At the DD-r2SCAN level, Si on Y's site in cubic Y2O3 (Ia-3) (on the Y site with 6 O neighbours at a mean 2.28 Å, net spin 0 μB at charge -1 and 1 μB at charge -2, in a metastable form at charge -1) (remark: it has rearranged away from the named sites) shows a transition level above valence band (-1/-2) of 5.50 eV and a transition level below conduction band (-1/-2) of 1.31 eV.
According to r2SCAN on r2SCAN+rVV10 geometries, the reaction P=O + HCl → P(Cl)-OH of one molecule with one P=O bond in glassy phosphosilicate network of composition Si₃₂P₄O₇₄ with 0.125 P atoms per Si (one typical site, bond length 1.45 Å, first shell of attacked P: O at 1.45, 1.57, 1.57, 1.58 Å, first shell of double-bonded O: 1 P) (remark: barely checked against measurements; the glass is a bond-switching model; probably about 0.2 eV too low, to judge by coupled cluster on molecules) has a transition-state energy (relative to the free gas and the empty glass) of 1.34 eV and an activation barrier (from the molecule's lowest state beside the bond) of 1.31 eV.
At the HSE06 level, zirconium at the aluminum position complexed with carbon at the aluminum position (ZrAl–CAl) in corundum (aluminum(III) oxide) (charge +1, spin 1/2, about C3 symmetry, nucleus: Zr with 6 O at 2.00 to 2.10 Å, part of the defect, 3.07 Å from the atom with the most spin) (remark: this charge is never the stable one; the isotropic part is numerically unsure by about 3 MHz; the isotropic part lacks core polarization) shows a principal ⁹¹Zr hyperfine value (smallest in size) of 3.36 MHz, a principal ⁹¹Zr hyperfine value (middle in size) of 4.68 MHz and a principal ⁹¹Zr hyperfine value (largest in size) of 4.68 MHz.
At the HSE06-D3(BJ)//r2SCAN+rVV10 with a ωB97M-V cluster correction level, the etch step (*O)SiF3 + FNO(g) → *ONO + SiF4(g) (FNO breaking the last Si-O back bond; once the site has reacted with 2 HF) on a-SiO₂ with 4.1 F atoms/nm² (at the Si atom initially coordinated to three F at 1.56, 1.57 and 1.57 Å and one O at 1.60 Å, breaking the 1.60 Å bond, 1.45 nm² supercell) (remark: r2SCAN+rVV10 missed its lab check on barriers; a better way to the gas may need less; a lower path may exist; one patch of a glass that a learned potential made; one site of one small amorphous model; the surface is metastable, as it has a lower form) shows an overall barrier (largest rise from any state to a later one, desorption included) of 0.68 eV.
At the RPBE on r2SCAN geometries level, rhodium at the aluminum position (Rh_Al) in V₂AlC (vanadium aluminium carbide) (P6₃/mmc, no. 194) (remark: not checked against measurements) shows a solution energy (against bulk Rh and bulk Al) of 0.05 eV.
According to r2SCAN, the 36 Zn atoms in amorphous Ga-Zn-O with Ga:Zn = 1:1 (undefected host, quenched structure no. 6) (remark: such values missed their lab check; a learned potential made the glass) has a mean size of the quadrupole coupling C_Q of ⁶⁷Zn (over all) of 20.9 MHz, a mean size of the quadrupole coupling C_Q of ⁶⁷Zn (over the 32 bonded to 4 O) of 20.6 MHz and a mean size of the quadrupole coupling C_Q of ⁶⁷Zn (over the 3 bonded to 5 O) of 16.4 MHz.
At the HSE06 on r2SCAN geometries level, a Ga atom (bonded to 4 O at 1.82 to 1.86 Å) in amorphous phase of In-Ga-Zn-O with 2:3:1 cation stoichiometry (undefected host, quenched structure no. 3) (remark: such values missed their lab check; a learned potential made the glass) shows a quadrupole coupling C_Q of ⁷¹Ga of 10.5 MHz.
According to r2SCAN+rVV10, the clean SrO-terminated tetragonal SrTiO₃(001) surface after substitution of 7.4 O nm⁻² by 2 Cl each (lateral cell area of 1.21 nm²) (remark: a rebuilt layer, which a real surface needn't reach) has a mean Bader charge before the modification (surface Sr bonded to 5 Cl of the added atoms) of 1.61 e, a mean Bader charge after the modification (surface Sr bonded to 5 Cl of the added atoms) of 1.60 e, a mean length of the intact back bonds to O before the modification (surface Sr bonded to 5 Cl of the added atoms) of 2.623 Å and a mean length of the intact back bonds to O after the modification (surface Sr bonded to 5 Cl of the added atoms) of 2.652 Å.
According to RPBE on r2SCAN geometries, indium diffusion via vacancies in Ti₅Si₃ (pentatitanium trisilicide) (P6₃/mcm, no. 193) (on the Ti sublattice, in a pair with one Ti vacancy) (remark: not checked against measurements) has a solute-vacancy binding energy (positive if they attract) of 0.28 eV.
According to r2SCAN+rVV10, β-Si₃N₄(101̄0) with 4.5 NH₂ and 4.5 NH per nm², after Cl-for-NH₂ exchange at 4.5 per nm² (lateral cell area of 1.32 nm²) has a shift of the vacuum level from the unmodified surface (against the potential deep in the slab) of 1.62 eV.
According to LAK on r2SCAN geometries, an O atom (bonded to 1 In and 3 Zn; 3.29 Å from the defect) at an O vacancy (charge +2; the missing O was bonded to 2 In and 1 Zn; nearest metals Zn at 2.1 Å, In at 2.5 Å, In at 2.5 Å, Zn at 2.6 Å and In at 3.4 Å) in amorphous In-Zn-O with In:Zn = 5:1 (remark: such values missed their lab check; a learned potential made the glass) has a quadrupole coupling C_Q of ¹⁷O of 1.12 MHz.
At the HSE06 level, phosphorus at the nitrogen position complexed with lithium at the gallium position (PN–LiGa) in hexagonal gallium mononitride (charge -1, spin 1/2, about C3v symmetry, nucleus: P with 3 Ga at 2.24 Å and 1 Li at 2.37 Å, part of the defect and with the most spin) shows a net spin on the atom (in its Voronoi cell) of 0.517 electrons, a net s spin on the atom (in its PAW sphere) of 0.033 electrons, a net p spin on the atom (in its PAW sphere) of 0.308 electrons and a net d spin on the atom (in its PAW sphere) of -0.002 electrons.
According to r2SCAN+rVV10, a C atom (bonded to 3 H and In; C-In 2.14 Å) of intact adsorbed InMe3 on amorphous HfO₂ with 6.7 F atoms/nm² (coverage 0.84 × 10¹⁴ cm⁻²) (remark: one small patch, and a learned potential made the glass; the surface is metastable, as it has a lower form) has a bond length C-H of 1.09 Å and a height above the adsorbate-free surface's top heavy atom of -0.1 Å.
According to vdW-DF2, SiH3(NMe2) adsorbed on bare tetragonal W2N(001), of the β-Mo2N type (coverage 0.68 per nm², reacted: split into SiC2H6N (on W) and 3 × H (on W), 3 Si-H bonds opened) (remark: the same calculation in r2SCAN+rVV10 missed its lab check; the surface is metastable, as it has a lower form; other products may be lower) has a reactive adsorption energy from the gas (negative if exothermic) of -2.78 eV.
At the ωB97M-V/SMD//B3LYP-D4 level, the first transition state in the aqueous cleavage of the Si-O bond of Si(OH)3-OB(OH)2 (a cluster model of borosilicate glass) by H2F3⁻ (3 further explicit waters, etchant at 1 mol/L, associative path; at this point: Si-F forms) shows a Si-O Wiberg bond order (bond to the leaving group) of 0.63, an intrinsic atomic orbital charge on the central Si of 1.93 e, an intrinsic atomic orbital charge on the leaving O of -0.89 e and a Si-F Wiberg bond order (forming bond) of 0.20.
According to LDA on r2SCAN+rVV10 geometries, a freestanding ZrO₂ membrane with (100) faces and 6 cation layers, derived from the polar oIII polymorph (Pca2_1) (polar c axis, coverage of 1 HCl per 26 Å² on each face) (remark: not checked against measurements; the bare film is only metastable) has an energy change from the bare film (per HCl taken up, negative if favorable) of -2.079 eV.
According to PBEsol on r2SCAN geometries, an excess W atom dissolved in fluorosilicate glass (SiOF) at 7% F (charge state q = 0, arithmetic mean over cells) (remark: not checked against measurements; the glass is a bond-switching model; a lower path may be missing; an electronic state is unsure) has a barrier to migrate 10 Å from its lowest site of 2.84 eV.
At the PBEsol ΔSCF on r2SCAN+rVV10 geometries level, a surface Zn atom (bonded to 4 O; 1.2 Å below the adsorbate-free surface's top heavy atom; one of 3 alike) beside reacted SiHCl3 (split into Cl2HSi (on O) and Cl (on Zn)) on hydroxylated w-ZnO(0001) with a bridging OH coverage of 5.6 nm⁻² (coverage 0.92 × 10¹⁴ cm⁻²) (remark: its lab check passed, but had no case like this; the slab has an unscreened polarization field; the slab's own field lowers the top's lines by roughly 0.2 eV against the substrate's; its calibration, in a metal, may not carry over; other products may be lower) shows a core-level Zn 2p3/2 binding energy (from the vacuum level of the adsorbate-free surface, calibrated to one measured line) of 1024.54 eV.
According to LDA, wurtzite ZnO with Sc on 12.5% of the cation sites and compensating vacancies on 6.25% of the cation sites (stress-free, one quasi-random Zn39Sc6O48 cell) (remark: not checked against measurements) has an electromechanical coupling kt² of 13.8 %.
According to r2SCAN on HSE06 geometries, tungsten at the hafnium position (WHf) in HfZrO₄ (hafnium zirconate) (Pc, no. 7) (polar orthorhombic phase, Hf and Zr in alternate (001) planes, charge 0, spin 1, about C1 symmetry, nucleus: W with 7 O at 2.03 to 2.26 Å, part of the defect and with the most spin) has a net spin on the atom (in its Voronoi cell) of 1.473 electrons.
According to HSE06 on r2SCAN geometries, an extra Mg atom in hydrogenated amorphous carbon (a-C:H) with 36% H (charge 0, mean over cells) (remark: not checked against measurements; the glass is a bond-switching model; a lower path may be missing; the glass settles at the lowest site, which raises the barrier) has a barrier to migrate 10 Å from its lowest site of 2.18 eV.
According to G₀W₀@r2SCAN + r2SCAN relaxation energies, silicon in an interstitial position (Siᵢ) in MgZn₃Se₄ (P4̄3m, no. 215) (ordered phase of the alloy) (remark: a lower state may be missing; a charge may not be stable; the host's gap may be too narrow; not converged with the cell's size; not checked against measurements) has a transition level above valence band (0/-1) of 3.02 eV.
According to RPBE//r2SCAN+rVV10, the reaction Sc(NMe2)2* + F* + Ga(NMe2)3(g) → Sc(NMe2)3* + GaF(NMe2)2(g) at a top Sc atom (originally bonded to 6 F) on ScF₃(100) surface at a six-coordinate site (lateral cell area of 1.62 nm²) (remark: not checked against measurements; a state may be metastable) has a reaction energy of the ligand's uptake of 1.91 eV.
According to r2SCAN on HSE06 geometries, vanadium at the silicon position complexed with scandium at the silicon position in 4H-carborundum (4H polytype, charge +1, spin 1/2, on the quasi-cubic site of Si and the quasi-cubic site of Si, about C1 symmetry, nucleus: C with 4 Si at 1.88 to 1.90 Å, 2.81 Å from the atom with the most spin, the lower in isotropic coupling's size of 2 such) has a net spin on the atom (in its Voronoi cell) of 0.067 electrons.